Calculated properties

Formula & System & Theory & Remark & IR intensity increase ΔI per cell, as one line of the same peak height [km/mol] \\
\hline
hydroxylated (101) face of α-cristobalite SiO$_2$ with 4.9 OH nm⁻² present as single silanols & gain peak (mostly the rock of CH3 bonded to C; the higher in wavenumber of 2 such) in the infrared difference spectrum (after less before, reacting groups only, field normal to the surface, 20 cm-1 line width) of the step O-SiMe3* + [AlMe2(OiPr)]2 → O-Al2Me3(OiPr)2* + SiMe4 (earlier: SiMe3(NMe2) binds at O-H and loses NMe2 as HNMe2), 1.6 nm² surface cell & r²SCAN+rVV10 & not checked against measurements; the product may have lower forms & 71 \\